Calculations on Cl5Cs3I2Pb2 (I4/mmm) with r2SCAN+rVV10 yield an E_hull of 7 meV per atom, a cohesive energy Ec of 3.24 eV atom⁻¹, a calculated density of 4.37 g/cc and a heat of formation with spin-orbit effects included of -1.689 eV atom⁻¹.